Simulation summary

According to r2SCAN+rVV10, one adsorbed Nb atom on the bare (100) surface of TaC has a nearest-neighbor C distance at the lowest-energy site of 1.93 Å, a had at the global-minimum site (zero at the clean surface's outermost atom) of 1.83 Å, a net atomic charge from Bader analysis at the most stable site of 0.40 e and an absolute Hirshfeld spin moment of the adatom at its most stable site of 0.00 μ_B.